With HSE, we obtain for Ti on Si's site next to interstitial C in 4H-SiC (P63mc) (4H polytype, charge +1, spin 1/2, on the quasi-cubic site of Si, about Cs symmetry, nucleus: C with 4 Si at 1.87 to 1.89 Å, 3.05 Å from the atom with the most spin, mean of 2 alike) (remark: this charge is never the stable one) an isotropic ¹³C hyperfine coupling constant of 10.4 MHz, a b(¹³C) (where A∥ = a + 2b) of 1.89 MHz, a site spin magnetisation (Voronoi-cell integration) of 0.017 electrons, a s-orbital spin population in the atom's PAW sphere of 0.002 electrons and an atomic p spin population ρ_p (PAW sphere) of 0.009 electrons.